amorphous InGaZnO4 (cooled at 3 K/ps), In atom (neighbours O at 2.09, 2.11, 2.11, 2.16 and 2.39 Å; nearest metal Zn at 3.13 Å; 3.92 Å from the defect) at interstitial H (charge +1; as a hydroxyl; nearest metals Zn at 2.3 Å, Ga at 2.4 Å, Zn at 2.4 Å, In at 2.6 Å and Zn at 2.7 Å) by r2SCAN ΔSCF (remark: not checked against measurements; a learned potential made the glass; without the cell's charged background, about 0.2 eV higher per unit of positive charge) → ΔEB(In 3d) with respect to the pristine-film In average 0.35 eV